compound, symmetry, method, unit-cell edge length a [Å], length of lattice vector b [Å], unit-cell parameter c [Å], ρ_calc [g cm⁻³], average nearest-neighbor distance ⟨dNN⟩ [Å], β (conventional cell) [deg], experiment
monoclinic GeO2, "C2/c, #15", DFT-PBEsol, 9.161, 4.954, 9.038, 3.709, 1.737, 114.0, GeO2 (phase not stated): density 4.228 g/cm³ (given as specific gravity)